Computed values

Q: What does r²SCAN give for ScFe (Pm-3m)?
A: The highest magnetic moment on any atom is 2.68 μ_B, the volume magnetization μ_0M is 0.51 T, the abs((N_↑ − N_↓)/(N_↑ + N_↓)) at E_F is 64 % and the magnetic energy difference ΔE = E_other − E_FM (lowest-energy other order) is 19 meV per magnetic atom.

Task: estimate the r2SCAN+U result for Na7Ca3Mo6O25 (P-6) (remark: the magnetic order is undecided).
Answer: highest magnetic moment on any atom 0.90 μ_B, volume magnetization μ_0M 0.02 T and magnetic energy difference ΔE = E_other − E_FM (lowest-energy other order) 0.0 meV per magnetic atom

Task: estimate the r²SCAN result for BaTcO3 (Pm-3m).
Answer: highest magnetic moment on any atom 1.50 μ_B, volume magnetization μ_0M 0.00 T and magnetic energy difference ΔE = E_other − E_FM (lowest-energy other order) -412 meV per magnetic atom

Q: What does r²SCAN give for Y6IrAl (Pmc21)?
A: The highest magnetic moment on any atom is 0.17 μ_B, the volume magnetization μ_0M is 0.08 T and the abs((N_↑ − N_↓)/(N_↑ + N_↓)) at E_F is 22 %.

Task: estimate the r²SCAN result for CsTi4O8 (C2/m) (remark: the magnetic order is undecided).
Answer: highest magnetic moment on any atom 0.19 μ_B, volume magnetization μ_0M 0.06 T, abs((N_↑ − N_↓)/(N_↑ + N_↓)) at E_F 100 % and magnetic energy difference ΔE = E_other − E_FM (lowest-energy other order) 0.0 meV per magnetic atom

Q: What does r2SCAN+U+rVV10 give for Ni(BF4)F (P-1)?
A: The highest magnetic moment on any atom is 1.73 μ_B, the volume magnetization μ_0M is 0.00 T and the magnetic energy difference ΔE = E_other − E_FM (lowest-energy other order) is -7 meV per magnetic atom.

Task: estimate the r2SCAN+rVV10 result for NbRuW17S35 (P3m1) (remark: the magnetic order is undecided).
Answer: highest magnetic moment on any atom 2.17 μ_B, volume magnetization μ_0M 0.03 T and magnetic energy difference ΔE = E_other − E_FM (lowest-energy other order) 0.0 meV per magnetic atom

Task: estimate the r2SCAN+U result for Mg35Mn4GeO40 (Cm).
Answer: highest magnetic moment on any atom 4.22 μ_B and magnetic energy difference ΔE = E_other − E_FM (lowest-energy other order) -23 meV per magnetic atom

Q: What does r2SCAN+rVV10 give for LiMgMnIn13GaAs16 (P1) (remark: the magnetic order is undecided)?
A: The highest magnetic moment on any atom is 4.00 μ_B, the volume magnetization μ_0M is 0.05 T and the abs((N_↑ − N_↓)/(N_↑ + N_↓)) at E_F is 63 %.

Q: What does r2SCAN+rVV10 give for GdCd7Zn8AsTe7Se8 (R3m) (remark: the magnetic order is undecided)?
A: The highest magnetic moment on any atom is 7.01 μ_B, the volume magnetization μ_0M is 0.09 T and the magnetic energy difference ΔE = E_other − E_FM (lowest-energy other order) is 0.0 meV per magnetic atom.

Task: estimate the r2SCAN+U result for MnVO4 (Cmcm).
Answer: highest magnetic moment on any atom 3.37 μ_B, volume magnetization μ_0M 0.00 T and magnetic energy difference ΔE = E_other − E_FM (lowest-energy other order) -41 meV per magnetic atom

Q: What does r²SCAN give for FePd2 (P-3m1)?
A: The highest magnetic moment on any atom is 3.31 μ_B, the volume magnetization μ_0M is 1.04 T, the abs((N_↑ − N_↓)/(N_↑ + N_↓)) at E_F is 62 % and the magnetic energy difference ΔE = E_other − E_FM (lowest-energy other order) is 6 meV per magnetic atom.

Q: What does r2SCAN+U give for CuFe7Si4O16 (Pc)?
A: The highest magnetic moment on any atom is 3.50 μ_B, the volume magnetization μ_0M is 0.00 T and the magnetic energy difference ΔE = E_other − E_FM (lowest-energy other order) is -14 meV per magnetic atom.

Q: What does r2SCAN+U+rVV10 give for orthorhombic copper metagermanate?
A: The highest magnetic moment on any atom is 0.73 μ_B, the volume magnetization μ_0M is 0.00 T and the magnetic energy difference ΔE = E_other − E_FM (lowest-energy other order) is -14 meV per magnetic atom.

Task: estimate the HSE06 result for trititanium pentaoxide (C2/m).
Answer: highest magnetic moment on any atom 0.59 μ_B and volume magnetization μ_0M 0.00 T

Q: What does r²SCAN give for Rh2FeGa (I4/mmm)?
A: The highest magnetic moment on any atom is 3.41 μ_B, the volume magnetization μ_0M is 0.98 T, the abs((N_↑ − N_↓)/(N_↑ + N_↓)) at E_F is 49 % and the magnetic energy difference ΔE = E_other − E_FM (lowest-energy other order) is 129 meV per magnetic atom.

Q: What does HSE06 give for BaHf3V8O24 (P-1) (remark: the magnetic order is undecided)?
A: The highest magnetic moment on any atom is 0.71 μ_B, the volume magnetization μ_0M is 0.14 T and the magnetic energy difference ΔE = E_other − E_FM (lowest-energy other order) is 0.0 meV per magnetic atom.

Q: What does r²SCAN give for Eu3Pt2 (R-3)?
A: The highest magnetic moment on any atom is 6.82 μ_B, the volume magnetization μ_0M is 1.85 T, the abs((N_↑ − N_↓)/(N_↑ + N_↓)) at E_F is 44 % and the magnetic energy difference ΔE = E_other − E_FM (lowest-energy other order) is 13 meV per magnetic atom.

Task: estimate the r²SCAN result for Mn2Fe5O2N6 (R3m).
Answer: highest magnetic moment on any atom 3.34 μ_B, volume magnetization μ_0M 0.00 T, abs((N_↑ − N_↓)/(N_↑ + N_↓)) at E_F 0.00 % and magnetic energy difference ΔE = E_other − E_FM (lowest-energy other order) -366 meV per magnetic atom

Q: What does r²SCAN give for LiCa2CeSeS3 (Cmcm) (remark: the magnetic order is undecided)?
A: The highest magnetic moment on any atom is 0.99 μ_B and the volume magnetization μ_0M is 0.00 T.

Q: What does r²SCAN give for C14 MgCo2 (P63/mmc)?
A: The highest magnetic moment on any atom is 1.87 μ_B, the volume magnetization μ_0M is 0.95 T, the abs((N_↑ − N_↓)/(N_↑ + N_↓)) at E_F is 61 % and the magnetic energy difference ΔE = E_other − E_FM (lowest-energy other order) is 66 meV per magnetic atom.

Q: What does r²SCAN give for MnScHf3N5 (P3m1)?
A: The highest magnetic moment on any atom is 3.54 μ_B, the volume magnetization μ_0M is 0.00 T, the abs((N_↑ − N_↓)/(N_↑ + N_↓)) at E_F is 0.00 % and the magnetic energy difference ΔE = E_other − E_FM (lowest-energy other order) is -71 meV per magnetic atom.

Q: What does HSE06 give for Ce2W3O12 (C2/c) (remark: the magnetic order is undecided)?
A: The highest magnetic moment on any atom is 0.95 μ_B, the volume magnetization μ_0M is 0.09 T and the magnetic energy difference ΔE = E_other − E_FM (lowest-energy other order) is 0.0 meV per magnetic atom.

Q: What does HSE06 give for Nd3Cu2Hf(PO4)(SO4)3(TeO3)4 (P1) (remark: 4f moments left out; the magnetic order is undecided)?
A: The highest magnetic moment on any atom is 0.78 μ_B, the volume magnetization μ_0M is 0.00 T and the magnetic energy difference ΔE = E_other − E_FM (lowest-energy other order) is 0.0 meV per magnetic atom.